According to DFT-PBEsol, orthorhombic Sr<sub>2</sub>Cu<sub>3</sub>O<sub>5</sub> (#71) has a computed electronic band gap of 0.00 eV.
At the DFT-HSE06 level, tetragonal Ta<sub>2</sub>O<sub>5</sub> (#139) shows a computed electronic band gap of 3.14 eV. As measured, Ta2O5 (phase not stated) has a band gap of 4.0 eV (n-type).